RPA@PBEsol run on Mo2RuNi (Cmmm, no. 65) (remark: doubtful: it includes the strain energy of another functional's geometry) finished: E_f = 0.0 eV/atom
DFT (r2SCAN) run on MgBeGe2As3P (P1, no. 1) finished: E_f = -0.3 eV/atom
SG4 run on Ga4Al2PSb5 (P3m1, no. 156) (remark: without LO-TO splitting) finished: highest Γ-point phonon frequency = 342 1/cm
r²SCAN+SOC run on Hf5In (P4/mmm, no. 123), using the Nb5In cell parameters finished: average DOS within approximately ±0.2 eV of the Fermi level = 1.107 states/eV per atom
DFT (LDA) run on Cs2TlVSe4 (I-42m, no. 121), ε_[110] = -1.5%, uniaxial finished: ΔE vs. the undeformed cell = 0.035 meV atom⁻¹, longitudinal stress in uniaxial tension (+) or compression (−) = -0.028 GPa
DFT (r2SCAN) run on Cs2RbK3TeS2Se3 (P1, no. 1) finished: E_f = -1.1 eV/atom
DFT (r2SCAN) run on AgBiSeF2 (Cmcm) (remark: doubtful: two programs disagree under PBEsol) finished: m_e* = 0.50 mₑ
DFT-PBEsol run on WV3Si3Ge (Pm, no. 6) finished: average DOS within approximately ±0.2 eV of the Fermi level = 0.633 states/eV per atom
DFT (r2SCAN) run on ScZrZn2 (Fm-3m, no. 225) finished: atomic volume = 18 Å³ per atom
DFT-PBEsol run on K3NbO4 (Imm2, no. 44) finished: atomic volume = 23 Å³ per atom
DFT-PBEsol run on In4Al2P3As3 (P3m1), at 4 GPa (remark: without LO-TO splitting) finished: highest Γ-point phonon frequency = 461 1/cm
PET-OMat-S+D3(BJ) (machine-learned potential) run on Li2Ga2S3Se (C2, no. 5) finished: polycrystalline shear modulus in the Voigt-Reuss-Hill approximation = 21.89 GPa, Hill Young's modulus E_H = 56.91 GPa, frequency of the highest optical mode at Γ in the computed cell = 405.1 1/cm, ν_H = 0.300, isotropic aggregate V_P = 4.767 km s⁻¹, transverse wave speed c_T in a polycrystalline solid = 2.550 km s⁻¹